First-principles data

monoclinic ZrSc5N4 (C2/m, no. 12) / r2SCAN / volume 14.1 Å^3/atom
monoclinic Sn3Li7 (P21/m, no. 11) / r2SCAN / minimum Li–Li interatomic distance 2.78 Å / nearest-neighbour Li–Sn distance 2.80 Å
orthorhombic NiCo2Zr (Cmcm, no. 63) / r2SCAN / density of electronic states at εF 0.67 per eV per atom
monoclinic PtNi2Ti3 (P2/m, no. 10) / r2SCAN / total magnetic moment per atom 0.29 μ_B/atom